* perovskite SrTiO3 with 1 Ti replaced by Zn and 2 Sr by La in a supercell of 4 formula units, lowest arrangement found, stress-free, space group P1, pseudocubic axes a ≤ b ≤ c: LDA (remark: not checked against measurements) lattice constant a 3.871 Å, lattice constant b 3.877 Å, lattice constant c 3.880 Å, volume per formula unit 58.23 Å³, mean bond angle at the anions that join octahedra 160.5 degrees, largest deviation of a cell angle from 90° 0.2 degrees
* 2H-WSe2 [P63/mmc], Sn on Se's site: r²SCAN+rVV10 with HSE06 band edges lowest stable charge -2 e